DFT results

compound	symmetry	case	theory	result	experiment
monoclinic Ti3Mo2WB6	C2	-	LAK	density of states within about 0.4 eV of the Fermi level 0.208 states/eV per atom	-
hexagonal Ba2Al3Ge	P-6m2	-	DFT-r2SCAN	formation energy -0.41 eV/atom	-
rhombohedral LiNbO3	R3c	shear strain of +2.4% between the [0001] and [1-100] directions	DFT-r2SCAN	static dielectric constant 34.0	unstrained LiNbO3 (R3c): static permittivity = 28 (single crystal, 298 K, component along modulating field)
monoclinic Hf2PtS4Se2	C2/m	-	HSE06+D3(BJ)	volume 21.0 Å³/atom	-
trigonal TiPtS2Se2	P-3m1	P = 6 GPa	DFT (LDA)	density of states within about 0.2 eV of the Fermi level 0.257 states/eV per atom	-
rhombohedral Ti3Zr3Au2	R32	-	DFT-PBEsol	formation energy -0.38 eV/atom	-
tetragonal BeAg2TiSe4	I-42m	-	DFT-PBEsol	bulk modulus 65 GPa	-
rhombohedral In2BiS	R-3m	-	PET-OMat-S (machine-learned potential)	elastic constant C44 13.83 GPa; Poisson's ratio (Hill average) 0.408; longitudinal speed of sound in a polycrystal 2.775 km/s; transverse speed of sound in a polycrystal 1.091 km/s; elastic Debye temperature 122.0 K	-